Simulation summary

r2SCAN+rVV10//rev-vdW-DF2 gives an adlayer of OH on the Si termination of NiSi$_{2}$(111) (1.15 nm² surface supercell) (remark: not checked against measurements; the surface itself rearranges) a ΔE$_{f}$ per adsorbate at 9.5 nm^-2 vs. H$_{2}$O(g) and H$_{2}$(g), mean of -1.14 eV and a ΔE$_{f}$ per adsorbate at 11.3 nm^-2 vs. H$_{2}$O(g) and H$_{2}$(g), mean of -1.12 eV.
harmonic transition-state theory on optB88-vdW//rev-vdW-DF2 gives cleavage of chlorine from surface-bound SiCl$_{2}$I$_{2}$, with SiClI$_{2}$ and Cl both staying adsorbed, on CoSi$_{2}$(111) terminated by silicon (remark: the same calculation in rev-vdW-DF2 missed its lab check on barriers) a decadic logarithm of the forward rate coefficient in s⁻¹ at 200 °C of 3.3, a decadic logarithm of the forward rate coefficient in s⁻¹ at 300 °C of 5.1, a decadic logarithm of the forward rate coefficient in s⁻¹ at 400 °C of 6.4, a log10 of the backward rate constant in site⁻¹ s⁻¹ at 300 °C and unit coverages of -1.8 and a log10 of the reactive sticking probability at 300 °C of -6.5.
r²SCAN gives an O atom (bonded to 2 In and 2 Ga; 2.59 Å from the defect) at interstitial H (charge -1; as a hydroxyl; nearest metals Ga at 2.3 Å, Ga at 2.6 Å, Ga at 2.7 Å, In at 2.8 Å and Ga at 3.1 Å) in amorphous indium-gallium oxide (1:2 In:Ga) (remark: such values missed their lab check; a learned potential made the glass; metals trap two of the electrons, and in HSE06 such forms are almost never as stable as charge +1; includes a lasting rearrangement of the glass) a ¹⁷O QCC (C_Q) of -3.70 MHz and a quadrupolar asymmetry of 0.34.
RPBE//r2SCAN+rVV10 predicts that the reaction SiHCl3(g) → SiHCl2* + Cl* (dissociative adsorption) at the two atoms of one dimer (bare Ge and bare Ge) on otherwise hydrogen-covered Si$_{0.75}$Ge$_{0.25}$(001)-(2×1) surface, epitaxially strained to the Si lattice parameter (−1.0%) (surface cell area 2.36 nm²) (remark: r2SCAN+rVV10 missed its lab check on barriers; one random arrangement of the alloy) has a ΔE‡ (from the adsorbed state) of 0.55 eV, a transition state energy with respect to the isolated reactants of 0.70 eV, a reverse reaction barrier of 1.36 eV and a ΔE‡_overall, largest rise from any state to a subsequent one of 0.70 eV.
ωB97M-V//ωB97X-D3(BJ) gives the gas-phase ion-pair formation e⁻ + GaMe2(NC4H8) → GaMe2⁻ + NC4H8⁺ (rearranged) + e⁻ (ligand: pyrrolidino) (remark: not checked against measurements) a thermodynamic threshold energy at 0 K of 7.56 eV.
r2SCAN+rVV10//rev-vdW-DF2 gives Pt3Al (P4/mbm) a formation enthalpy at 298 K including harmonic vibrational contributions of -0.725 eV atom⁻¹.
RPBE//r2SCAN+rVV10 gives the reaction Zn* + 2 F* + 2 HI(g) → Zn vacancy + ZnI2(g) + 2 HF(g) at a top Zn atom (originally bonded to 5 F) on ZnF$_{2}$(110) (surface unit cell of 1.65 nm²) (remark: r2SCAN+rVV10 missed its lab check on which materials etch) an overall reaction energy per atom removed of 0.09 eV.
ωB97M-V/SMD//B3LYP-D4 gives the aqueous cleavage of the Si-H bond of SiH(GeH3)F-H (a cluster model of SiGe) by F⁻ (3 further explicit waters, etchant at 1 mol/L, associative path) (remark: this method missed its lab check) a Gibbs free energy of activation ΔG‡ at 25 °C for the greatest climb from the reactants or any previously reached minimum of 95.5 kJ/mol, a lg(k/s⁻¹) per bond from Eyring theory at 25 °C and c(etchant) = 1 mol/L of -3.9 and a log_10 of the per-bond second-order Eyring rate constant (M⁻¹ s⁻¹) at 25 °C in the dilute limit of -3.8.
rev-vdW-DF2 gives the reaction Sc(cyclo[CCHCHCHCH])CpCl* → ScCpCl* + cyclo[CCHCHCHCH]* on Al/Sc-terminated Al3Sc(111) (remark: this method puts whole depositions too far uphill) a ΔE of reaction with adsorbates at infinite separation of 0.24 eV.
rev-vdW-DF2//r2SCAN+rVV10 predicts that the reaction O-H* + MoO2Cl2 → O-MoOCl2(OH)* at a full inhibitor layer of butylphosphonic acid (bound by BuPO3H2 + OH* → PC4H10O3* + H2O; 4.7 per nm²), less one molecule per cell, on amorphous Ta$_{2}$O$_{5}$ surface with an OH density of 4.7 nm⁻² (1.27 nm² surface unit cell) (remark: not checked against measurements; a surface atom is drawn up, over an unknown barrier; one patch of a glass that a learned potential made; the reference layer relaxed to a lower form; the slab has a lower form) has a ΔE$_{rxn}$ (separated reactants → adsorbed products) of 0.09 eV.
rev-vdW-DF2 gives an adlayer of SiF on Ni-terminated δ-Ni2Si(100) (axes b < a < c) (1.05 nm² cell) (remark: the surface itself rearranges; at best metastable in rev-vdW-DF2) a work function Φ at 15.3 nm⁻² of 6.40 eV and a mean Bader charge per adsorbate at 15.3 per nm² of 0.23 e.
ωB97M-V/SMD//B3LYP-D4 with no outer waters predicts that aqueous [Sc(NH3)(OH)(H2O)4]²⁺ (octahedral, singlet) has a Sc partial atomic charge (IAO) of 1.42 e, an intrinsic atomic orbital charge on the ammonia ligand of 0.21 e, a mean q$_{IAO}$ per H₂O ligand of 0.19 e, an IAO charge on the hydroxide ligand of -0.41 e and a net atomic charge of the most positive H from IAO population analysis of 0.447 e.